First-principles data

DFT (PBEsol) gives Si4CGe3 (R3m) a density of states within about 0.4 eV of the Fermi level of 0.088 states/eV per atom.

MACE-MPA-0 (machine-learned potential) predicts that a (112̄0)-oriented surface of FePd (iron palladium) (R3̄m) (8.0 Å thick film) has a surface energy of 1.7 J/m2.

PBE0@PBE predicts that a (101̄0)-oriented surface of wurtzite cadmium sulfide (P6₃mc) (7.3 Å thick film) has an electron affinity of 3.8 eV. When CdS (P63mc) is measured, the electron affinity is 4.6 eV.

DFT (PBEsol) predicts that a (010)-oriented surface of HfTiNbN₃ (Imm2) (6.5 Å thick film) has a surface energy of 1.6 J/m2.

vdW-DF predicts that a sheet of Ta2NiSe5 (Cmcm) (1 layer) has a density of states within about 0.2 eV of the Fermi level of 0.205 states/eV per atom.

DFT (PBE) gives a (110)-oriented surface of TiTaSi₄ (F222) (6.2 Å thick film) a density of states within about 0.2 eV of the Fermi level of 0.641 states/eV per atom.

DFT (PBE) gives the (001) surface of β-SnF2 (P212121) (16.5 Å film) an electron affinity of 2.0 eV.

RPBE gives the neutral Hᵢ defect in willemite-II silicon nitride (silicon-rich, 28 atoms/cell) (remark: doubtful: it includes the strain energy of another functional's geometry) a formation energy of 3.6 eV.

DFT (r2SCAN) predicts that Al₄HfZrO₁₀ (Amm2) (remark: doubtful: the cell and its end members may not have kept one structure) has an energy of mixing from Al2ZrO5 and Al2HfO5 in the Cmcm structure of 0.122 meV/atom.

MS2 gives tetragonal BaO2 (I4/mmm) a theoretical band gap of 2.7 eV.

DFT (PBE) predicts that Lu₂IrAgBi₂ (R3m) has a density of states within about 0.4 eV of the Fermi level of 0.127 states/eV per atom.

GFN1-xTB (tight binding) predicts that the neutral Vac(S) defect (site 2 of 2) in Pt₅S₂Se₈ (P1) (30 atoms/cell) has a density of states within about 0.4 eV of the Fermi level of 0.365 states/eV per atom.

SevenNet-0 (machine-learned potential) predicts that the neutral Vac(Rb) defect in CsRb₃H₄ (Pm3̄m) (32-atom supercell, elemental reference states) has a formation energy of 1.1 eV.

rev-vdW-DF2 gives Nb₂S₃Se (P3m1) (remark: doubtful) a density of states within about 0.4 eV of the Fermi level of 0.691 states/eV per atom.

AM05 gives the Mn(In) defect in cubic indium nitride (site fraction 1/16) a net spin moment of the cell of 0.002 μB and a largest spin moment on one atom of 0.001 μB.

DFT (PBE) gives Ba₄TiSn₃O₁₂ (Im3̄m) a mean electronic relative permittivity of 5.117, a long-wavelength refractive index (mean over directions) of 2.262 and a birefringence (extraordinary less ordinary index) of 0.000.